DFT results

* ferroelectric orthorhombic hafnium dioxide, H_i-La_Hf, charge -1, spin 1/2, about C1 symmetry, nucleus: La with 8 O at 2.26 to 3.02 Å and 1 H at 2.34 Å, part of the defect, 2.34 Å from the atom with the most spin: hybrid DFT (HSE06) (remark: this charge is never the stable one; the electron may be partly the host's own) net spin on the atom (in its Voronoi cell) 0.006 electrons, net p spin on the atom (in its PAW sphere) 0.001 electrons, net d spin on the atom (in its PAW sphere) 0.001 electrons, net f spin on the atom (in its PAW sphere) 0.004 electrons
* 4H-SiC (space group P63mc), C on Si's site next to Cl on C's site, 4H polytype, charge 0, spin 1/2, on the hexagonal site of C and the quasi-cubic site of Si, about Cs symmetry, nucleus: Si with 3 C at 1.83 Å, 1 Cl at 2.51 Å and 2 Si at 2.64 to 2.65 Å, with the most spin: r2SCAN on HSE06 geometries net spin on the atom (in its Voronoi cell) 0.327 electrons